Computed values

PET-OMat-S (machine-learned potential) predicts that Cd2SnSe2Te (P3m1, no. 156) (remark: without LO-TO splitting) has a highest zone-center phonon of 146 cm⁻¹.
DFT (PBE) gives YGaN2 (P3m1, no. 156) a density of 5.116 g/cm³, a mean distance to the nearest neighbour of 2.044 Å, a lattice constant a of 3.561 Å, a lattice constant c of 5.517 Å and a mean distance from the Y site to its 4 nearest neighbours of 2.216 Å.
DFT (PBE) gives FePd (P-6m2, no. 187) a volume of 13.9 Å³ per atom.
GW (G₀W₀@PBE) predicts that RbGeBrI2 (Cm) (+3.6% uniaxial strain along [001]) has a calculated smallest direct gap of 1.470 eV.